the gas-phase ligand exchange TaH3Br2 + BH3 → TaH4Br + BH2Br by ωB97X-D3(BJ) => interatomic distance R(Ta-H) of the newly created bond in the first product 1.76 Å, Mayer bond order of the new Ta-H bond in the first product 0.97, q_Ta (Hirshfeld, product 1) 0.56 e, B-Br bond length in the second product (bond formed by the reaction) 1.89 Å, B-Br Mayer BO (bond formed, product 2) 1.34, q_Hirshfeld(B) in product 2 0.15 e